Calculated properties

Li3AsSe4 (P-43m); MACE-MPA-0 (machine-learned potential); B0: 19 GPa
Ce3Pt4Ge2Si2 (Immm, orthorhombic), at 6 gigapascals; GGA-PBEsol; length of lattice vector a: 3.891 angstrom; lattice parameter b: 4.144 angstrom; lattice constant c: 24.91 angstrom; calculated density: 11.59 g/cm3; avg. NN distance rNN: 2.565 angstrom; d_min(Ge–first shell): 2.415 angstrom
C28H30O2S2 (P-1, triclinic), at 4 gigapascals; DD-RSH-CAM; calculated band gap: 1.98 eV
NbMo2Pt2Ge6 (Cm, monoclinic); r²SCAN; formation energy per atom: -0.07 eV per atom